DFT results

We ran DFT (r2SCAN) on chromium titanium nitride (CrTiN₂) (I4₁/amd) and found that its ρ is 5.76 g/cc, its energy relative to the most stable decomposition products is 32 meV per atom, its atomisation energy per atom is 5.81 eV atom⁻¹ and its density of states at the Fermi level is 0.25 per eV per atom.